compound & space group & case & functional & result \\
\hline
Sr$_2$PdAg$_3$Sb$_4$ (strontium palladium silver antimonide) & #115 & point defect Ag$_\text{Sb}^{0}$ (site 3 of 3), cell size N$_{atoms}$ = 40 & DFT (r2SCAN) & mean outward NN displacement Δr around the defect 0.109 Å; largest atomic shift in the host crystal 0.248 Å \\
Rb2KPdF6 & I4/m & neutral K-on-Rb antisite, 30-atom cell & DFT (r2SCAN) & mean density of states in a window of roughly ±0.4 eV centred on E$_F$ 0.286 states/eV per atom \\